First-principles data

When HgSnS [No. 63] (1.5 GPa) is calculated with r2SCAN+rVV10, the density of states within about 0.2 eV of the Fermi level is 0.087 states/eV per atom. When ZrWS$_3$Se [No. 6] (+4.5% uniaxial strain parallel to [001]) is calculated with HSE06 hybrid DFT, the density of states within about 0.2 eV of the Fermi level is 0.293 states/eV per atom. We ran HSE06 hybrid DFT on Ni$_2$Se$_3$ [No. 148] and found that its density of states within about 0.2 eV of the Fermi level is 0.322 states/eV per atom. We ran optB88-vdW on FeTl$_2$ [No. 141] and found that its density of states within about 0.2 eV of the Fermi level is 0.988 states/eV per atom, its spin polarisation near the Fermi level is -70.14 % and its largest spin moment on one atom is 2.430 μB. We ran DFT (PBEsol) on Sc$_3$MoCo$_4$ [No. 123] and found that its density of states within about 0.2 eV of the Fermi level is 0.748 states/eV per atom, its spin polarisation near the Fermi level is 24.46 % and its largest spin moment on one atom is 1.137 μB. We ran r2SCAN meta-GGA on Y$_3$ScIn$_4$ [No. 229] (same cell size and shape as Y$_3$ScAl$_4$) and found that its density of states within about 0.2 eV of the Fermi level is 0.359 states/eV per atom. We ran WC on Fe$_3$Pt$_2$Pd$_3$ [No. 115] and found that its density of states within about 0.2 eV of the Fermi level is 0.913 states/eV per atom, its spin polarisation near the Fermi level is -52.37 % and its largest spin moment on one atom is 3.012 μB. We ran r2SCAN meta-GGA on SnSi$_3$C$_2$Ge$_2$ [No. 8] (1.5 GPa) and found that its density of states within about 0.2 eV of the Fermi level is 0.219 states/eV per atom. When PtTe2 [P-3m1] (+2% biaxial strain in the (0001) plane) is calculated with DFT-LDA, the density of states within about 0.2 eV of the Fermi level is 0.428 states/eV per atom, the mean Fermi velocity is 5.400 10⁵ m/s, the energy relative to the unstrained cell is 10.04 meV/atom and the mean in-plane stress, positive in tension is 3.334 GPa. When TiTa2Mo5 [I4/mmm] is calculated with MN15-L, the density of states within about 0.2 eV of the Fermi level is 0.731 states/eV per atom. We ran GFN1-xTB (tight binding) on Ge$_7$C [No. 25] (+1% isotropic strain within the (010) plane) and found that its density of states within about 0.2 eV of the Fermi level is 0.065 states/eV per atom, its energy relative to the unstrained cell is 1.760 meV/atom and its mean in-plane stress, positive in tension is 1.312 GPa. We ran rVV10 on niobium(IV) telluride [No. 42] and found that its density of states within about 0.2 eV of the Fermi level is 1.020 states/eV per atom and its mean Fermi velocity is 2.353 10⁵ m/s. We ran DFT-LDA on ScHfCoNi [F-43m] (+3.38% shear strain between [001] and [110]) and found that its density of states within about 0.2 eV of the Fermi level is 0.857 states/eV per atom and its mean Fermi velocity is 4.135 10⁵ m/s. When InAl3N2P2 [P3m1] is calculated with DFT-LDA, the density of states within about 0.2 eV of the Fermi level is 0.079 states/eV per atom. We ran r2SCAN meta-GGA on MoPt$_3$ [No. 194] (same cell size and shape as MoNi$_3$) and found that its density of states within about 0.2 eV of the Fermi level is 0.585 states/eV per atom. When MgTaRuPt [F-43m] is calculated with DFT-LDA, the density of states within about 0.2 eV of the Fermi level is 0.764 states/eV per atom and the mean Fermi velocity is 3.243 10⁵ m/s. We ran DFT-LDA on Ta$_2$NbRu$_3$ [No. 123] (10 GPa) and found that its density of states within about 0.2 eV of the Fermi level is 0.736 states/eV per atom. When Sn3Ge2Si3 [P3m1] is calculated with SCAN, the density of states within about 0.2 eV of the Fermi level is 0.156 states/eV per atom. We ran DFT-LDA on In$_2$ZnN [No. 63] (+1.5% uniaxial strain parallel to [100]) and found that its density of states within about 0.2 eV of the Fermi level is 0.221 states/eV per atom. We ran HISS on ScRhGe [P-62m] (+0.8% uniaxial strain along [11-20]) and found that its density of states within about 0.2 eV of the Fermi level is 0.218 states/eV per atom, its energy relative to the unstrained cell is 0.795 meV/atom and its uniaxial stress, positive in tension is 1.889 GPa. When Zr$_3$Ir$_2$RhAl$_3$ [No. 189] is calculated with HSE06 hybrid DFT, the density of states within about 0.2 eV of the Fermi level is 0.384 states/eV per atom. We ran HSE06 hybrid DFT on Ti$_3$Fe$_4$Ga [No. 123] (+4.5% isotropic strain within the (001) plane) and found that its density of states within about 0.2 eV of the Fermi level is 0.277 states/eV per atom. When molybdenum(IV) selenide [No. 164] (same cell size and shape as NbSe$_2$) is calculated with rev-vdW-DF2, the density of states within about 0.2 eV of the Fermi level is 0.552 states/eV per atom and the mean Fermi velocity is 3.035 10⁵ m/s. We ran r2SCAN+D3(BJ) on TaPt2S3Se3 [Cm] and found that its density of states within about 0.2 eV of the Fermi level is 0.482 states/eV per atom. When InB$_3$N$_2$As$_2$ [No. 187] is calculated with rev-vdW-DF2, the density of states within about 0.2 eV of the Fermi level is 0.390 states/eV per atom. When V3Cu [Cmmm] is calculated with AM05, the density of states within about 0.2 eV of the Fermi level is 0.924 states/eV per atom and the mean Fermi velocity is 3.194 10⁵ m/s. We ran N12 on Eu$_2$AgAuAs$_2$ [No. 187] and found that its density of states within about 0.2 eV of the Fermi level is 0.429 states/eV per atom, its spin polarisation near the Fermi level is 93.34 % and its largest spin moment on one atom is 6.665 μB. We ran r2SCAN+rVV10 on the tungsten vanadium sulfide WVS₄ [Cm] (at the lattice parameters of WMoS₄) and found that its density of states within about 0.2 eV of the Fermi level is 0.437 states/eV per atom. When Hf$_5$Os$_4$Co [No. 123] (under biaxial strain of +3% in the (001) plane, other dimensions fixed) is calculated with HSE06 hybrid DFT (remark: doubtful), the density of states within about 0.2 eV of the Fermi level is 0.182 states/eV per atom. When RuCu3Al6 [P3m1] (+3.6% shear strain between [1-100] and [0001]) is calculated with DFT (PBEsol), the density of states within about 0.2 eV of the Fermi level is 0.206 states/eV per atom, the energy relative to the unstrained cell is 4.437 meV/atom and the shear stress is 2.645 GPa. When TiPtS$_3$Te [No. 156] is calculated with LAK, the density of states within about 0.2 eV of the Fermi level is 0.366 states/eV per atom. When UCuAs$_2$ [No. 129] is calculated with DFT-LDA, the density of states within about 0.2 eV of the Fermi level is 1.795 states/eV per atom, the spin polarisation near the Fermi level is 80.53 % and the largest spin moment on one atom is 1.789 μB.